Computed values

Crystal  Space group  Method  Result  experiment
orthorhombic SrCaZr2O6  Imm2  DFT (LDA)  formation energy -3.71 eV per atom  -
zinc-blende SiGe  -  HSE06@PBE  computed band gap 1.06 eV  Si0.5Ge0.5 (alloy, amorphous): optical gap 1.45 eV (film, hydrogenated a-Si,Ge:H, about 50 at.% Ge, glow discharge, Tauc plot)